DFT results

## ZnCrF6 in R-3
r²SCAN+U results
shear modulus: 31 GPa
Young's modulus: 70 GPa

## Mn13Ge2 in P-1
r2SCAN meta-GGA results
volume: 14.8 Å³ per atom

## RbK2GdV2O8 in P-3m1
r²SCAN+U results
remark: the magnetic order is undecided
largest atomic moment: 6.85 μB
magnetisation: 0.34 T
lead of parallel spins over the best other order: 0.0 meV per magnetic atom

## Sc5Tl2Bi2 in Cmce
r²SCAN+rVV10 results
bulk modulus: 71 GPa